Calculated properties

* CdTe: PBE+D3(BJ) VRH shear modulus G 12.47 GPa, VRH Young's modulus 33.91 GPa, elastic tensor component C11 49.96 GPa, elastic tensor component C12 35.35 GPa, elastic tensor component C44 17.85 GPa [experiment: shear modulus = 14.2 GPa, Young's modulus = 37 GPa (zincblende), C11 = 53.5 GPa (300 K), C12 = 36.9 GPa (300 K), C44 = 19.9 GPa (cubic, single crystal)]